First-principles data

crystal & system & functional & remark & adsorption energy (negative if bound) [eV] & change in adsorption energy from the clean surface (positive if weaker) [eV] \\
\hline
TiCpCl3 adsorbed on Si-terminated C54-TiSi2(111) precovered with 8.8 Si per nm² & 1.36 nm² cell & r2SCAN+rVV10//rev-vdW-DF2 & the same calculation in rev-vdW-DF2 missed its lab check on clean surfaces & -0.59 & 0.00 \\